Calculated properties

Within rigid-ion Morse (force field), cubic perovskite BTO (shear strain of +1.8% between the [110] and [001] directions) is found to have a strain-induced change in total energy of 1.692 meV atom⁻¹ and a shear stress component of 2.349 GPa. AgAlOSe (space group R3m) was studied in PBE+D3(BJ), where its volume per atom equals 16.8 Å³/atom.